DFT results

Compound & Symmetry & System & Method & Remark & Result \\
\hline
(11-20) HgCdTe$_{2}$ surface & P3m1 & thickness t = 9.2 Å & PBE+D3 & - & calculated minimum direct band gap 1.187 eV \\
CdZn2O3 & P3m1 & - & MACE-MPA-0 (machine-learned potential) & - & average volume per atom 14 Å³ per atom \\
TaYBe$_{2}$Si$_{2}$ & P-3m1 & neutral Be$_{i}$, 24-atom cell, chemical potentials of the pure elements & vdW-DF & doubtful: it includes the strain energy of another functional's geometry & energy of formation 2.8 eV \\
ordered Al$_{0.5}$In$_{0.25}$Ga$_{0.25}$Se & - & sheet & GGA-PBE & - & alloy formation energy referenced to the corresponding In$_{3}$GaSe$_{4}$ and Al$_{3}$GaSe$_{4}$ sheets -8.864 meV/atom \\